Calculated properties

Within r²SCAN, Mn6Se4TeS (space group Cm) is found to have a ρ of 4.234 g cm⁻³, an avg. NN distance rNN of 2.537 Å, an a of 21.82 Å, a b of 4.207 Å, a unit-cell parameter c of 7.291 Å and a β angle of the conventional unit cell of 109.4 deg. AgHg2GaSe2S2 (space group Fmm2) was studied in r²SCAN, where its ρ equals 6.549 g cm⁻³, its avg. NN distance rNN equals 2.432 Å, its a equals 8.410 Å, its b equals 8.453 Å, its unit-cell parameter c equals 11.42 Å and its average distance d_avg from Se to the 4 nearest atoms equals 2.599 Å.